TiNbVSn (F4̄3m) | SevenNet-l3i5 (machine-learned potential) | lowest zone-center optical phonon frequency (negative if imaginary): 137.2 cm^-1
Mn₂Rh₆B (Fm3̄m) | GGA-PBEsol | lowest zone-center optical phonon frequency (negative if imaginary): 99.08 cm^-1
Hf₄NbC₅ (I4/m) | GGA-PBEsol | lowest zone-center optical phonon frequency (negative if imaginary): 161.6 cm^-1
CoPt₄Ni₄ (I4/mmm) | GGA-PBEsol | lowest zone-center optical phonon frequency (negative if imaginary): 80.36 cm^-1